Relaxed structures from a DFT study of interstitial W in Al7BN8 (Cm)

They can include metastable forms and reference structures, such as a clean host or a free molecule. Learned potentials proposed many of the starting structures, and made any amorphous part.

A periodic cell (Al42B6N48W, charge -3, atomic moments summing to 2.2 μB), relaxed in r2SCAN with forces of up to 0.16 eV/Å left:
97
Lattice="9.7657 0 0.0055 4.8829 -9.1373 0.0027 -0.0177 0 -10.5579" pbc="T T T"
Al 7.387 -4.575 -9.777
Al 7.386 -1.518 -9.777
Al 2.503 -4.587 -9.698
N 5.494 -4.57 -9.705
N 10.417 -4.579 -9.73
Al 2.503 -1.506 -9.698
N 5.492 -1.52 -9.705
N 10.417 -1.512 -9.73
N 5.473 -7.663 -9.65
Al 7.359 -7.667 -9.637
N 10.358 -7.566 -9.647
Al 12.243 -7.562 -9.634
N 8.096 -4.918 -8.11
N 8.095 -1.173 -8.111
Al 4.935 -7.626 -7.875
Al 9.818 -7.603 -7.873
N 3.018 -4.737 -7.864
Al 4.906 -4.629 -7.934
Al 9.911 -4.58 -7.935
Al 4.906 -1.461 -7.934
Al 9.91 -1.512 -7.935
N 3.018 -1.355 -7.864
N 7.911 -7.818 -7.8
N 12.794 -7.411 -7.796
N 5.281 -3.044 -7.131
W 7.467 -3.046 -7.148
N 10.57 -3.046 -7.093
B 2.465 -0.009 -7.05
N 5.728 -9.13 -7.037
N 10.427 -9.121 -7.024
Al 12.274 -9.062 -6.997
Al 7.391 -6.167 -6.999
N 5.545 -6.107 -7.027
N 10.611 -6.098 -7.034
B 12.231 -6.084 -7.044
Al 2.655 -3.047 -7.021
N 12.776 -6.067 -5.428
N 3.011 -0.026 -5.433
Al 9.772 -9.129 -5.304
N 12.912 -9.055 -5.255
N 8.03 -6.174 -5.257
Al 4.889 -6.1 -5.307
Al 9.903 -6.083 -5.293
Al 5.124 -3.046 -5.288
B 7.845 -3.046 -5.276
Al 9.882 -3.045 -5.349
Al 0.137 -0.008 -5.298
N 3.175 -3.046 -5.246
Al 7.388 -7.655 -4.382
N 5.514 -7.601 -4.389
N 10.395 -7.627 -4.386
Al 12.269 -7.574 -4.38
N 10.449 -4.574 -4.404
Al 2.54 -4.532 -4.387
Al 2.539 -1.56 -4.387
N 10.448 -1.517 -4.403
N 5.47 -4.638 -4.341
N 5.469 -1.452 -4.342
Al 7.348 -4.764 -4.239
Al 7.348 -1.328 -4.239
N 8.141 -3.047 -3.835
Al 9.761 -4.566 -2.664
Al 9.761 -1.527 -2.663
Al 4.942 -7.64 -2.613
N 7.925 -7.605 -2.558
Al 9.826 -7.589 -2.611
N 12.805 -7.625 -2.556
Al 4.966 -4.581 -2.572
Al 4.965 -1.51 -2.573
N 3.054 -4.421 -2.527
N 3.052 -1.672 -2.527
N 7.878 -4.972 -2.423
N 7.878 -1.122 -2.423
Al 7.45 -3.046 -1.96
N 10.416 -6.07 -1.756
B 2.465 -3.047 -1.778
N 5.585 -3.045 -1.775
N 10.589 -3.046 -1.807
N 0.65 -0.02 -1.761
N 10.559 -9.077 -1.738
B 12.234 -9.041 -1.694
N 5.677 -6.151 -1.74
B 7.351 -6.189 -1.696
Al 12.25 -6.044 -1.722
Al 2.485 -0.049 -1.727
N 12.74 -9.041 -0.161
N 7.858 -6.189 -0.164
N 3.029 -3.047 -0.16
N 8.036 -3.046 -0.13
Al 9.906 -3.046 -0.059
Al 9.885 -9.102 -0.006
Al 5.003 -6.126 -0.009
Al 9.752 -6.08 -0.037
N 12.9 -6.089 0.001
Al 4.933 -3.046 -0.049
N 3.134 -0.003 -0.003
Al 9.751 -0.013 -0.037

A periodic cell (Al105B15N120W, charge -3, atomic moments summing to 0.8 μB), relaxed in r2SCAN:
241
Lattice="9.7746 -9.1373 5.2844 -9.7746 -9.1373 -5.2844 4.8652 -9.1373 -10.5552" pbc="T T T"
Al 0.073 -22.838 -13.142
Al 0.052 -19.769 -13.137
N -1.872 -19.661 -13.077
N -1.849 -16.874 -13.066
Al 0.064 -16.758 -13.147
Al -4.851 -16.715 -13.132
Al 0.061 -13.694 -13.146
N 0.778 -21.287 -12.286
N 0.65 -18.259 -12.271
B -2.428 -18.235 -12.255
N -4.243 -15.21 -12.272
Al -2.406 -15.219 -12.272
N 0.807 -15.231 -12.31
N 2.988 -15.276 -10.766
N 2.97 -21.286 -10.669
N -1.887 -18.257 -10.683
N -1.91 -12.179 -10.68
N 3.118 -24.354 -10.58
Al 0 -18.261 -10.553
N -1.766 -15.226 -10.551
Al 0.103 -15.241 -10.557
Al -0.011 -12.184 -10.554
Al 0.095 -21.304 -10.545
N 3.107 -18.269 -10.516
Al -4.942 -15.217 -10.547
N 3.116 -12.184 -10.511
Al 2.483 -13.775 -9.763
Al 2.477 -10.595 -9.752
Al 2.486 -22.856 -9.688
Al -2.408 -16.716 -9.655
N -4.293 -13.713 -9.657
Al -2.427 -13.736 -9.671
N 0.61 -13.703 -9.663
N 5.547 -13.726 -9.683
N 0.602 -10.663 -9.661
N 5.538 -10.621 -9.68
N 5.471 -25.92 -9.618
N 5.488 -22.816 -9.638
N 0.594 -19.766 -9.633
Al 2.482 -19.766 -9.63
N 5.481 -19.824 -9.633
N 0.616 -16.764 -9.632
Al 2.495 -16.778 -9.625
N -4.277 -16.712 -9.642
N 5.472 -16.709 -9.616
N 3.184 -14.017 -8.052
N 3.181 -10.355 -8.038
N 3.028 -22.927 -7.857
Al 4.939 -22.844 -7.866
Al 0.059 -19.808 -7.853
Al 4.947 -19.794 -7.858
Al 9.829 -19.817 -7.862
Al 0.058 -16.746 -7.851
Al -0.012 -13.772 -7.894
Al 5.046 -13.791 -7.909
Al -4.841 -13.692 -7.873
Al -4.807 -10.673 -7.856
Al -0.004 -10.594 -7.893
Al 5.04 -10.567 -7.903
N 7.917 -22.71 -7.801
N 7.912 -19.938 -7.798
N 3.032 -19.69 -7.79
N 3.023 -16.961 -7.763
Al 4.937 -16.775 -7.843
N -1.851 -16.646 -7.835
N 7.929 -16.613 -7.789
N -1.902 -13.862 -7.849
N 7.913 -13.821 -7.802
N -6.725 -10.761 -7.798
N -1.897 -10.492 -7.821
N 3.013 -7.405 -7.827
W 2.6 -12.184 -7.236
N 0.462 -12.182 -7.114
N 0.651 -21.319 -6.999
Al 2.492 -21.333 -6.978
N 5.7 -21.319 -7.014
B 7.335 -21.315 -7.001
N 10.426 -21.326 -6.989
N 0.81 -18.286 -7.015
B 2.458 -18.3 -7.003
N 5.543 -18.285 -6.994
Al 7.385 -18.276 -6.995
N 10.555 -18.285 -7.026
N 5.742 -15.267 -6.993
B 7.357 -15.26 -6.98
N -4.083 -15.223 -7.034
B -2.463 -15.218 -7.038
N 0.642 -15.236 -6.98
N 10.442 -15.22 -7.013
B -7.291 -12.154 -7.002
N -4.196 -12.183 -7.006
Al -2.338 -12.193 -6.977
N 5.464 -12.18 -7.042
Al 7.353 -12.179 -6.996
N -4.065 -9.131 -7.017
B -2.446 -9.143 -7.017
N 0.651 -9.117 -7.003
N 5.733 -9.088 -6.991
Al 2.484 -15.319 -6.945
Al 2.495 -9.022 -6.95
N 2.954 -6.053 -5.551
N 12.744 -18.244 -5.47
N -1.929 -15.222 -5.503
N 2.983 -18.308 -5.39
N 7.896 -15.234 -5.401
N -6.746 -12.156 -5.386
B 2.799 -12.158 -5.41
N -1.899 -9.136 -5.416
Al 4.988 -21.317 -5.263
Al 0.122 -18.278 -5.258
Al 4.875 -18.282 -5.275
N 8.004 -18.275 -5.264
Al 9.875 -18.262 -5.28
Al 9.79 -15.225 -5.298
Al -4.847 -12.177 -5.286
Al 0.186 -12.172 -5.275
N 7.987 -12.172 -5.265
N -6.623 -9.127 -5.252
Al -4.748 -9.129 -5.263
Al 0.005 -9.118 -5.276
Al 0.145 -6.079 -5.27
N 3.12 -21.345 -5.248
N 3.141 -15.275 -5.21
Al -0.043 -15.227 -5.242
Al 5.014 -15.24 -5.248
N -1.742 -12.19 -5.231
Al 4.895 -12.176 -5.207
Al 4.999 -9.113 -5.246
N 3.126 -9.041 -5.197
Al 2.495 -19.855 -4.353
N 0.612 -19.825 -4.361
N 5.484 -19.776 -4.361
Al 7.355 -19.761 -4.375
N 5.509 -16.79 -4.356
Al 7.385 -16.779 -4.37
Al -2.367 -16.732 -4.364
N 0.625 -16.745 -4.364
N 10.383 -16.727 -4.373
Al 12.266 -16.707 -4.393
N -4.256 -13.68 -4.362
N 5.54 -13.716 -4.365
Al 7.396 -13.684 -4.371
N 10.371 -13.715 -4.374
N -4.261 -10.669 -4.356
Al -2.371 -10.696 -4.361
Al 7.385 -10.666 -4.363
Al -7.237 -10.626 -4.382
N 5.531 -10.638 -4.36
N -4.251 -7.587 -4.363
Al -2.372 -7.584 -4.387
N 0.626 -7.617 -4.358
N 0.621 -4.537 -4.362
Al 2.497 -16.777 -4.335
Al -2.349 -13.705 -4.336
N 0.608 -13.735 -4.339
N 0.592 -10.596 -4.322
Al -7.283 -7.664 -4.339
Al 2.532 -7.49 -4.292
Al 2.526 -4.604 -4.325
Al 2.458 -13.899 -4.147
Al 2.457 -10.426 -4.136
N 3.23 -12.172 -4.047
Al 0.02 -16.718 -2.597
Al 4.961 -16.745 -2.575
Al 9.841 -16.743 -2.591
Al 0.003 -13.743 -2.577
Al 4.93 -13.729 -2.591
Al 9.839 -13.683 -2.591
Al 4.915 -10.629 -2.583
Al 0.094 -7.597 -2.578
Al 4.911 -7.602 -2.58
Al 0.095 -4.565 -2.587
N -1.89 -16.982 -2.512
N 7.927 -16.861 -2.535
N 3.059 -16.68 -2.502
N 7.928 -13.569 -2.529
N -1.896 -13.441 -2.461
N 7.922 -10.784 -2.518
N -1.86 -10.741 -2.509
Al 0.049 -10.669 -2.549
N -1.837 -7.48 -2.549
N -1.833 -4.691 -2.538
N 3.029 -4.306 -2.455
N 3.013 -7.804 -2.409
N 3.035 -14.02 -2.349
N 3.014 -10.378 -2.328
Al -2.331 -15.217 -1.805
N 10.566 -15.208 -1.764
B 12.234 -15.2 -1.776
Al 2.522 -12.198 -1.802
N 5.688 -12.18 -1.755
B -2.403 -6.121 -1.753
Al 2.543 -6.062 -1.786
N 0.654 -18.253 -1.737
Al 2.495 -18.278 -1.694
N 0.838 -15.255 -1.692
N 5.558 -15.233 -1.71
Al 7.393 -15.219 -1.711
N 0.665 -12.206 -1.742
B 7.331 -12.175 -1.735
B -2.437 -12.139 -1.714
Al -2.371 -9.11 -1.702
N 0.776 -9.124 -1.696
N 5.541 -9.12 -1.714
Al 7.373 -9.126 -1.703
N 0.684 -6.076 -1.733
Al -2.369 -3.054 -1.717
N 0.817 -3.02 -1.735
B 2.475 -15.261 -1.635
B 2.485 -9.11 -1.624
N 7.868 -12.178 -0.134
Al 0.006 -18.263 -0.024
N 2.996 -15.27 -0.035
Al 0.126 -15.232 0.029
Al 4.889 -15.232 0.007
N 8.033 -15.22 0.015
Al 0.015 -12.183 -0.02
N 3.128 -12.189 -0.008
Al 5.001 -12.18 0.004
Al 9.775 -12.185 0.005
Al 0.121 -9.129 0.04
N 2.983 -9.109 -0.012
Al 4.882 -9.123 0.009
N 8.021 -9.122 0.022
Al 0.031 -6.087 -0.025
N 3.149 -6.081 -0.007
Al 5.029 -6.085 0.012
Al 0.153 -3.036 0.018
Al 2.503 -13.673 0.901
N 5.508 -13.723 0.915
Al 7.392 -13.729 0.904
Al 2.501 -10.701 0.905
N 5.501 -10.639 0.914
Al 7.383 -10.622 0.904
N 5.517 -7.628 0.913
Al 2.503 -7.546 0.926
Al 2.552 -4.584 0.879
N 7.928 -10.567 2.742
Al 9.841 -10.636 2.7
Al 4.988 -7.596 2.686
B 7.349 -9.126 3.538

A periodic cell (Al105B15N120W, charge -3, atomic moments summing to 2.2 μB), relaxed in r2SCAN:
241
Lattice="9.7746 -9.1373 5.2844 -9.7746 -9.1373 -5.2844 4.8652 -9.1373 -10.5552" pbc="T T T"
N -1.815 -19.666 -13.091
N -1.844 -16.881 -13.079
Al -4.849 -16.753 -13.126
N 0.818 -21.32 -12.296
B -2.417 -18.255 -12.267
N 0.661 -18.266 -12.282
N -4.237 -15.225 -12.291
Al -2.397 -15.227 -12.291
N 0.797 -15.23 -12.329
N 2.958 -15.247 -10.774
N 2.984 -21.321 -10.682
N -1.875 -18.266 -10.686
N -1.918 -12.183 -10.696
Al 0.011 -18.27 -10.565
Al -4.899 -15.224 -10.571
N -1.764 -15.234 -10.566
Al 0.113 -15.24 -10.57
Al -0.015 -12.183 -10.564
N 3.148 -12.183 -10.584
N 3.111 -24.377 -10.524
Al 0.126 -21.32 -10.545
N 3.111 -18.264 -10.525
Al 2.496 -22.871 -9.651
N 5.485 -22.825 -9.652
Al 2.496 -19.77 -9.651
N 5.486 -19.816 -9.652
N -4.27 -16.713 -9.651
Al -2.396 -16.722 -9.663
N -4.283 -13.725 -9.66
Al -2.408 -13.748 -9.672
N 0.59 -13.702 -9.676
Al 2.481 -13.705 -9.716
N 5.567 -13.72 -9.69
N 0.59 -10.663 -9.676
Al 2.481 -10.661 -9.716
N 5.567 -10.646 -9.69
N 5.461 -25.949 -9.618
N 0.615 -19.775 -9.645
N 0.611 -16.77 -9.643
Al 2.493 -16.76 -9.633
N 5.461 -16.692 -9.618
N 3.22 -14.065 -8.079
N 3.219 -10.302 -8.079
Al 4.953 -22.852 -7.874
Al 0.061 -19.816 -7.87
Al 4.953 -19.788 -7.874
Al 0.062 -16.758 -7.866
Al -0.001 -13.772 -7.902
Al -4.781 -13.684 -7.868
Al 5.029 -13.743 -7.911
Al -4.781 -10.682 -7.869
Al -0.002 -10.593 -7.901
Al 5.028 -10.623 -7.91
N 3.039 -22.941 -7.814
N 7.909 -22.71 -7.828
N 7.909 -19.931 -7.828
N 3.039 -19.7 -7.814
N 3.013 -16.972 -7.77
Al 4.926 -16.75 -7.842
N -1.854 -16.65 -7.824
N 7.93 -16.622 -7.794
N -1.903 -13.898 -7.835
N 7.959 -13.837 -7.806
N -6.709 -10.815 -7.811
N -1.903 -10.468 -7.835
N 3.013 -7.395 -7.769
N 0.348 -12.183 -7.095
W 2.518 -12.183 -7.1
N 5.613 -12.183 -7.075
N 0.654 -21.32 -7.004
Al 2.495 -21.321 -6.991
N 5.702 -21.32 -7.031
B 7.331 -21.32 -7.022
N 10.417 -21.32 -7.007
N 0.81 -18.297 -7.026
B 2.46 -18.298 -7.018
N 5.537 -18.278 -7.007
Al 7.377 -18.276 -7.007
N 10.572 -18.273 -7.044
N 0.641 -15.252 -6.998
Al 2.491 -15.302 -6.96
N -4.073 -15.235 -7.028
B -2.454 -15.232 -7.031
N 5.753 -15.25 -7.004
B 7.357 -15.248 -6.982
N 10.436 -15.237 -6.998
B -7.279 -12.183 -7.028
N -4.154 -12.183 -7.013
Al -2.269 -12.183 -6.982
Al 7.432 -12.183 -7.004
N -4.074 -9.131 -7.028
B -2.455 -9.134 -7.031
N 0.64 -9.114 -6.997
Al 2.491 -9.065 -6.959
N 5.754 -9.116 -7.003
N 12.732 -18.256 -5.489
N 2.98 -18.319 -5.403
N -1.914 -15.239 -5.42
N 7.899 -15.237 -5.401
N -6.719 -12.183 -5.427
N -1.914 -9.127 -5.419
N 2.98 -6.047 -5.403
N 3.135 -21.32 -5.269
Al 5.008 -21.32 -5.274
Al 0.119 -18.291 -5.273
Al 4.875 -18.28 -5.287
N 8.011 -18.269 -5.281
Al 9.888 -18.262 -5.285
Al -0.02 -15.247 -5.281
Al 5.006 -15.235 -5.264
Al 9.784 -15.233 -5.28
Al -4.822 -12.183 -5.301
Al 4.94 -12.183 -5.317
N 8.032 -12.183 -5.261
N -6.615 -9.15 -5.259
Al -4.742 -9.138 -5.27
Al -0.02 -9.119 -5.281
Al 5.006 -9.131 -5.264
Al 0.118 -6.075 -5.273
N 3.133 -15.319 -5.219
N -1.732 -12.183 -5.218
Al 0.228 -12.183 -5.248
B 2.903 -12.183 -5.236
N 3.133 -9.047 -5.218
N 0.616 -19.834 -4.371
Al 2.5 -19.845 -4.365
N 5.492 -19.778 -4.376
Al 7.366 -19.755 -4.388
Al -2.39 -16.787 -4.395
N 0.607 -16.757 -4.363
N 5.505 -16.791 -4.367
Al 7.379 -16.78 -4.378
N 10.385 -16.733 -4.359
N -4.243 -13.687 -4.367
Al -2.355 -13.674 -4.365
N 5.539 -13.713 -4.385
Al 7.388 -13.684 -4.38
N 10.389 -13.728 -4.361
Al -7.218 -10.651 -4.386
N -4.243 -10.679 -4.367
Al -2.355 -10.692 -4.364
N 5.54 -10.653 -4.385
Al 7.388 -10.681 -4.38
N -4.265 -7.587 -4.379
Al -2.39 -7.579 -4.395
N 0.606 -7.61 -4.363
N 0.616 -4.532 -4.372
Al 2.501 -4.521 -4.365
Al 2.491 -16.798 -4.345
Al 12.268 -16.743 -4.348
N 0.554 -13.79 -4.308
N 0.554 -10.576 -4.308
Al -7.289 -7.69 -4.345
Al 2.491 -7.568 -4.345
Al 2.437 -13.914 -4.198
Al 2.437 -10.453 -4.198
N 3.213 -12.183 -3.802
N -1.847 -16.875 -2.558
Al 0.069 -16.788 -2.581
Al 4.943 -16.747 -2.59
Al 9.836 -16.745 -2.581
Al -4.777 -13.721 -2.593
Al 4.864 -13.711 -2.638
Al 9.835 -13.688 -2.586
Al 4.864 -10.655 -2.637
Al -4.777 -10.645 -2.592
Al -4.801 -7.628 -2.605
Al 0.069 -7.578 -2.582
Al 4.943 -7.618 -2.59
N -1.847 -7.49 -2.559
N -1.847 -4.688 -2.569
Al -4.814 -4.554 -2.609
Al 0.07 -4.567 -2.596
N 7.92 -16.853 -2.539
N 3.04 -16.743 -2.515
Al 0.064 -13.721 -2.54
N -1.851 -13.583 -2.5
N 7.925 -13.573 -2.535
N -1.851 -10.783 -2.499
N 7.926 -10.793 -2.535
Al 0.063 -10.645 -2.54
N 3.04 -7.623 -2.515
N 3.065 -4.414 -2.526
N 2.983 -14.103 -2.365
N 2.983 -10.264 -2.364
Al 2.542 -12.183 -1.919
N 5.683 -12.183 -1.777
B 7.315 -12.183 -1.754
B -2.423 -6.11 -1.752
N 0.847 -3.046 -1.761
N 0.661 -18.302 -1.725
Al 2.505 -18.332 -1.693
N 0.779 -15.289 -1.697
Al -2.366 -15.241 -1.706
N 5.528 -15.222 -1.738
Al 7.362 -15.213 -1.727
N 10.584 -15.207 -1.742
B 12.234 -15.206 -1.734
B -2.417 -12.183 -1.718
N 0.677 -12.183 -1.744
Al 7.363 -9.152 -1.726
Al -2.366 -9.125 -1.706
N 0.779 -9.077 -1.697
N 5.528 -9.144 -1.738
N 0.661 -6.064 -1.725
Al 2.505 -6.034 -1.693
Al -2.377 -3.045 -1.743
B 2.452 -15.303 -1.641
B 2.452 -9.063 -1.641
N 2.969 -15.296 -0.055
N 3.118 -12.183 -0.073
N 7.857 -12.183 -0.141
N 2.969 -9.071 -0.055
Al 0.119 -15.259 0.041
Al 4.867 -15.237 -0.019
N 8.016 -15.22 -0.001
Al 0.03 -12.183 -0.026
Al 4.989 -12.183 -0.029
Al 9.757 -12.183 -0.009
Al 0.119 -9.108 0.041
Al 4.867 -9.129 -0.019
N 8.016 -9.145 -0.001
Al -0.007 -6.061 -0.008
N 3.159 -6.079 0.026
Al 5.032 -6.091 0.014
Al 0.167 -3.046 0.002
Al -0.007 -0.03 -0.008
Al 2.505 -13.673 0.859
N 5.485 -13.726 0.893
Al 7.366 -13.734 0.884
Al 2.504 -10.693 0.859
N 5.485 -10.64 0.893
Al 7.366 -10.631 0.885
N 5.51 -7.641 0.906
Al 2.485 -7.539 0.939
Al 2.557 -4.577 0.898
Al 4.96 -10.675 2.675
Al 9.844 -10.662 2.689
N 7.927 -10.54 2.716
Al 4.974 -7.601 2.68
B 7.351 -9.119 3.533

A periodic cell (Al105B15N120W, charge +4), relaxed in r2SCAN with forces of up to 0.16 eV/Å left:
241
Lattice="9.7746 -9.1373 5.2844 -9.7746 -9.1373 -5.2844 4.8652 -9.1373 -10.5552" pbc="T T T"
Al 0.032 -22.836 -13.131
Al 0.036 -19.788 -13.133
N -1.895 -19.671 -13.088
N -1.846 -16.863 -13.067
Al 0.061 -16.779 -13.139
Al -4.8 -16.69 -13.128
Al 0.058 -13.713 -13.139
N 0.795 -21.314 -12.291
N 0.637 -18.286 -12.266
N -4.218 -15.196 -12.256
N 0.827 -15.244 -12.293
B -2.419 -18.213 -12.244
Al -2.384 -15.219 -12.245
N 2.969 -21.312 -10.682
N -1.904 -18.266 -10.663
N 3.016 -15.341 -10.721
N -1.914 -12.19 -10.654
Al -0.068 -12.246 -10.559
N 3.121 -24.311 -10.526
Al 0.112 -21.311 -10.53
Al 4.869 -21.318 -10.544
Al -0.011 -18.285 -10.548
N 3.133 -18.312 -10.539
Al 0.121 -15.272 -10.545
Al -4.9 -15.227 -10.548
N -1.74 -15.22 -10.513
N 3.053 -12.164 -10.513
Al 2.535 -13.879 -9.767
N 0.714 -10.707 -9.678
N 5.531 -10.62 -9.693
N 5.479 -25.905 -9.625
Al 2.483 -22.832 -9.618
N 5.495 -22.807 -9.616
N 0.602 -19.773 -9.624
Al 2.481 -19.781 -9.633
N 5.495 -19.833 -9.612
Al 2.495 -16.854 -9.637
N 0.617 -16.785 -9.62
N 5.499 -16.757 -9.614
N -4.275 -16.72 -9.624
Al -2.396 -16.723 -9.626
Al -2.44 -13.752 -9.639
N -4.295 -13.73 -9.626
N 0.671 -13.681 -9.619
N 5.43 -13.744 -9.633
W 2.304 -11.606 -8.555
N 3.312 -10.273 -8.003
Al 9.787 -16.688 -7.854
Al -0.006 -13.812 -7.88
Al -0.025 -10.559 -7.858
Al 5.22 -10.562 -7.89
N 3.037 -22.934 -7.781
Al 4.953 -22.834 -7.841
N 7.939 -22.698 -7.77
N 7.945 -19.916 -7.773
Al 0.057 -19.82 -7.85
Al 4.943 -19.787 -7.841
N 3.026 -19.668 -7.783
N 3.041 -16.895 -7.803
Al 0.056 -16.778 -7.847
Al 4.957 -16.781 -7.844
N -1.855 -16.642 -7.773
N 7.905 -16.634 -7.772
N -1.867 -13.839 -7.808
N 7.88 -13.836 -7.787
Al -4.828 -13.707 -7.849
Al 5.02 -13.695 -7.839
N 3.007 -13.557 -7.787
N -6.751 -10.805 -7.787
Al -4.84 -10.681 -7.847
N -1.863 -10.559 -7.82
N 3.052 -7.371 -7.785
N 0.65 -21.321 -6.987
Al 2.485 -21.309 -6.963
N 5.719 -21.311 -6.996
B 7.327 -21.326 -6.989
N 0.811 -18.288 -6.997
B 2.439 -18.318 -6.978
N 5.538 -18.282 -6.968
Al 7.367 -18.282 -6.965
B -2.456 -15.264 -6.983
Al 2.474 -15.335 -6.951
N -4.072 -15.242 -7.001
N 0.65 -15.247 -6.989
N 5.682 -15.232 -6.996
B 7.321 -15.229 -6.971
N 10.406 -15.211 -6.97
B -7.309 -12.221 -6.99
N -4.241 -12.192 -6.989
Al -2.415 -12.2 -6.988
N 0.851 -12.221 -7.044
Al 7.382 -12.181 -6.964
N 5.513 -12.145 -7.002
N -4.068 -9.145 -7.014
B -2.46 -9.119 -6.985
N 0.668 -9.119 -7.005
N 5.754 -9.058 -6.978
N 10.491 -21.294 -6.938
N 10.669 -18.24 -6.928
Al 2.496 -8.921 -6.946
B 2.347 -12.608 -6.661
Al 11.933 -19.667 -5.924
N 12.762 -18.049 -5.551
N 2.961 -18.288 -5.389
N -1.919 -15.232 -5.404
N 7.847 -15.237 -5.388
N -6.793 -12.211 -5.395
N -1.904 -9.161 -5.42
N 2.98 -6.093 -5.387
Al 4.854 -18.285 -5.262
Al -0.026 -15.244 -5.267
N 3.12 -15.245 -5.25
Al 9.743 -15.195 -5.253
N 2.961 -12.269 -5.338
Al -4.896 -12.198 -5.273
N -1.762 -12.19 -5.273
Al 4.893 -12.189 -5.263
N -6.634 -9.123 -5.271
Al -4.763 -9.137 -5.26
Al -0.009 -9.136 -5.269
N 3.138 -9.148 -5.26
N -1.737 -6.139 -5.282
Al 0.139 -6.101 -5.256
N 3.128 -21.326 -5.244
Al 4.992 -21.324 -5.247
Al 0.122 -18.295 -5.234
N 8.015 -18.291 -5.228
Al 9.836 -18.197 -5.171
Al 5.002 -15.243 -5.235
Al 0.081 -12.187 -5.201
N 8.004 -12.183 -5.245
Al 5.024 -9.127 -5.24
N 0.608 -19.843 -4.35
Al 2.486 -19.846 -4.351
Al 7.327 -19.779 -4.361
Al -2.419 -16.774 -4.394
N 0.597 -16.729 -4.351
Al -2.41 -13.675 -4.37
N 0.605 -13.741 -4.359
N 5.483 -13.688 -4.353
Al 7.368 -13.672 -4.353
N -4.292 -10.691 -4.359
Al -2.413 -10.699 -4.37
N 5.483 -10.688 -4.356
Al -7.225 -10.631 -4.408
N 0.615 -10.645 -4.371
N 0.626 -7.654 -4.36
Al -7.269 -7.644 -4.36
N -4.266 -7.596 -4.357
Al -2.391 -7.614 -4.383
N 0.622 -4.556 -4.362
Al 2.503 -4.543 -4.358
N 5.474 -19.778 -4.342
N 5.479 -16.789 -4.343
Al 7.347 -16.782 -4.348
Al 2.484 -16.748 -4.35
N 10.385 -16.694 -4.318
Al 12.265 -16.631 -4.312
Al 2.483 -13.812 -4.275
N -4.283 -13.693 -4.348
N 10.376 -13.717 -4.342
Al 7.377 -10.69 -4.349
Al 2.491 -10.627 -4.348
Al 2.508 -7.646 -4.339
Al 0.103 -16.744 -2.57
Al 4.94 -16.748 -2.563
Al 0.073 -13.687 -2.565
Al 4.963 -13.725 -2.562
Al 9.829 -13.683 -2.566
Al 0.074 -10.681 -2.572
Al 4.962 -10.658 -2.567
Al 0.085 -7.643 -2.582
Al 4.967 -7.643 -2.563
N -1.788 -4.919 -2.57
Al 0.14 -4.644 -2.593
N 7.917 -16.892 -2.518
N -1.867 -16.726 -2.539
Al 9.819 -16.714 -2.549
N 3.023 -16.633 -2.511
N 3.042 -13.853 -2.478
N 7.914 -13.593 -2.521
N -1.84 -13.528 -2.54
N -1.845 -10.799 -2.536
N 7.917 -10.796 -2.505
N 3.044 -10.551 -2.521
N 3.054 -7.765 -2.509
N -1.843 -7.565 -2.54
N 3.036 -4.463 -2.506
B -2.389 -6.225 -1.796
Al -2.323 -3.389 -1.831
N 0.63 -18.296 -1.744
Al 2.484 -18.287 -1.705
N 0.821 -15.222 -1.721
B 2.459 -15.23 -1.687
N 5.54 -15.24 -1.704
Al 7.378 -15.238 -1.708
N 10.597 -15.208 -1.723
B 12.238 -15.171 -1.709
Al -2.399 -15.073 -1.678
B -2.425 -12.156 -1.731
N 0.67 -12.185 -1.708
Al 2.51 -12.187 -1.681
N 5.708 -12.192 -1.729
B 7.339 -12.201 -1.714
Al -2.388 -9.182 -1.702
N 0.835 -9.161 -1.731
B 2.463 -9.154 -1.712
N 5.552 -9.151 -1.696
Al 7.389 -9.167 -1.663
N 0.69 -6.143 -1.713
Al 2.525 -6.123 -1.695
N 0.835 -3.101 -1.721
N 2.984 -15.229 -0.099
N 7.87 -12.219 -0.13
N 2.994 -9.156 -0.11
Al 0.023 -18.245 -0.013
Al 0.139 -15.206 0.038
Al 4.884 -15.237 0.013
N 3.158 -12.185 0.042
Al 5.032 -12.191 0.027
Al 9.77 -12.199 0.008
Al 0.144 -9.163 0.028
Al 4.888 -9.155 0.011
Al 0.05 -6.152 -0.006
N 3.127 -6.109 0.044
Al 5.001 -6.099 0.036
Al 0.174 -3.038 0.023
N 8.015 -9.164 0.091
Al 7.403 -13.791 0.862
Al 2.505 -13.67 0.927
N 5.524 -13.736 0.941
Al 2.503 -10.7 0.922
N 5.53 -10.644 0.943
Al 2.506 -7.611 0.921
Al 2.492 -4.616 0.916
Al 7.414 -10.703 0.955
N 5.486 -7.653 0.95
Al 4.964 -10.679 2.671
Al 9.868 -10.725 2.709
N 7.987 -10.912 2.784
B 7.293 -8.515 3.69
